Crystal & Space group & System & Method & Remark & Result \\
\hline
tetragonal HgPd₂Zr₆ & #139 & - & r²SCAN & - & density 8.52 g/cm³; decomposition energy ΔEd (compound minus competing phases) 13 meV/atom; E_coh per atom 5.15 eV atom⁻¹; electronic DOS g(EF) 0.65 per eV per atom \\
monoclinic ZrMgAc₂Te₆(112̄) & #14 & - & r²SCAN+rVV10 & - & specific surface energy 0.57 J/m^2 \\
tetragonal CdAgLiSiS₄ & #82 & - & r²SCAN+rVV10 & - & density 3.71 g/cm³; decomposition energy ΔEd (compound minus competing phases) 17 meV/atom; E_coh per atom 3.74 eV atom⁻¹ \\
LaTh2SbTe2 & P-3m1 & - & r²SCAN+rVV10 & - & shear elastic modulus 25 GPa; Young's modulus 67 GPa \\
TiSn3O5 & Pmc21 & - & HSEsol & - & E_form -1.90 eV atom⁻¹ \\
orthorhombic Al₉Ir₃Y₂(010) & #63 & - & r²SCAN & - & vacuum work function 3.54 eV \\
orthorhombic TaTi₂SiB₂(021) & #63 & - & r²SCAN & - & vacuum work function 3.93 eV \\
KNaCaTaAs3 & Pnma & - & r²SCAN & - & shear elastic modulus 19 GPa; Young's modulus 47 GPa \\
monoclinic Mg₃Lu₂O₆ & #15 & - & r²SCAN & - & net magnetization 0.00 μB/atom \\
trigonal In₄Sb₂S₉ & #165 & - & HSE & - & computed Eg^dir 1.54 eV \\
rhombohedral N₆H₂₄Tl₃Mg₈RuF₂₇ & #146 & spin-paired calculation & HSE & - & E_form -1.97 eV atom⁻¹ \\
Ti19N20 & I4/m & - & r²SCAN & - & E_form -1.91 eV atom⁻¹ \\
orthorhombic NiCa₂Si₃ & #70 & - & r²SCAN & - & shear elastic modulus 52 GPa; Young's modulus 127 GPa \\
tetragonal Pd₂Hf & #139 & - & r²SCAN & - & density 12.87 g/cm³; decomposition energy ΔEd (compound minus competing phases) 9 meV/atom; E_coh per atom 5.67 eV atom⁻¹; electronic DOS g(EF) 0.58 per eV per atom \\
tetragonal Re₂W₅Ge₂ & #139 & - & r²SCAN & - & density 17.30 g/cm³; decomposition energy ΔEd (compound minus competing phases) 100 meV/atom; E_coh per atom 6.87 eV atom⁻¹; electronic DOS g(EF) 0.51 per eV per atom \\
Y2(CN2)3 & R-3c & - & HSE & - & net magnetization 0.00 μB/atom \\
tetragonal Al₅Ti₂Ge(113) & #115 & - & r²SCAN & - & vacuum work function 4.15 eV \\
La2NiBi & Pnma & (101) surface, no spin & GGA-PBEsol & - & specific surface energy 0.78 J/m^2 \\
trigonal Sn₃Na₄GeP₄(112̄0) & #156 & - & r²SCAN+rVV10 & - & specific surface energy 0.75 J/m^2 \\
PtSbI & P42/mmc & - & r²SCAN+rVV10 & - & net magnetization 0.00 μB/atom \\
Ca3Ga2N4 & I41/acd & - & r²SCAN, with faces that a learned potential relaxed and DFT didn't & - & nanoparticle formation energy ΔEf at a size of 5 nm, using slab models relaxed only with a machine-learned interatomic potential -0.760 eV atom⁻¹ \\
monoclinic Si₁₂O₂₃ & #5 & - & r²SCAN & - & volume per atom 12.7 Å³/atom \\
monoclinic PaYO₄(001) & #12 & - & the study of adsorption in HSE06+D4 (starting from r²SCAN's structures) & - & energy of adsorption of H₂O from the D4-corrected HSE06 hybrid functional -0.71 eV \\
orthorhombic Al₂₄OsRe₂₃Si₂₄ & #38 & - & r²SCAN & - & shear elastic modulus 174 GPa; Young's modulus 415 GPa \\
triclinic V₃ScO₉(100) & #2 & on: anion & r²SCAN+U & - & H adsorption energy at an anion site -0.96 eV \\
monoclinic SrLi₂Br₄ & #12 & - & r²SCAN & - & density 3.22 g/cm³; decomposition energy ΔEd (compound minus competing phases) 30 meV/atom; E_coh per atom 3.47 eV atom⁻¹ \\
orthorhombic TaK₃Se₄ & #31 & - & r²SCAN+rVV10 & - & net magnetization 0.00 μB/atom \\
pyrite-type PtO₂(111) & - & - & r²SCAN & - & vacuum work function 6.82 eV \\
tetragonal Sr₂XeF₈ & #128 & - & r²SCAN+rVV10 & - & E_form -2.40 eV atom⁻¹ \\
monoclinic Ba₆K₂Ge₄Te₅(132) & #5 & - & r²SCAN+rVV10 & perhaps lowered by a distortion & specific surface energy 0.46 J/m^2 \\
TeO3 & Cmcm & - & the study of doping limits (r²SCAN, against HSE06's band edges) & - & p-type Fermi-level pinning energy above the valence-band maximum 1.24 eV; depth of the n-type pinning level below the bottom of the conduction band -2.14 eV \\
monoclinic Zn₃HgTe₄ & #6 & - & the study of doping limits (r²SCAN+rVV10, against HSE06's band edges) & - & p-type Fermi-level pinning energy above the valence-band maximum -0.65 eV; depth of the n-type pinning level below the bottom of the conduction band 0.47 eV \\